Formula & Space group & System & Functional & d$_{NN}$(Pd) at the dislocation core [Å] & Löwdin charge on Pd at the dislocation core [e] & Lowest-energy site to core center distance [Å] & Excess Voronoi cell volume at its preferred segregation site in the solute-free core [%] \\
\hline
Mo & Im-3m & Pd on Mo's site at the 1/2⟨111⟩ 71° mixed dislocation, 1/2⟨111⟩(110) slip system, dislocation line along ⟨111⟩, one defect every 8.1 Å along the dislocation & GGA-PBEsol & 2.61 & 0.24 & 2.1 & 12.4 \\